DFT results

Within r²SCAN, C at the coincidence interface of Ru(0001) with Ti(0001) (one solute atom per 1.01 nm², matched at 16:13 surface cells, rotated by 13.9°, Ti strained by 2.2% and 2.2%) (remark: not checked against measurements; an idealized interface, with no sites tried inside the Ti; a lower, rearranged form isn't counted; the conductor would break within itself first) is found to have a free-surface segregation energy from an interstitial site in bulk Ru (negative if bound) (solute on the Ti fracture surface) of -2.46 eV.

hcp Ru Σ7 (0001) twist grain boundary containing N (solute concentration at the boundary of 1 atom/1.33 nm²) was studied in r²SCAN (remark: not checked against measurements), where its E_seg^FS (interstitial site in bulk Ru → most stable site on either fracture surface, negative = bound) equals -3.10 eV.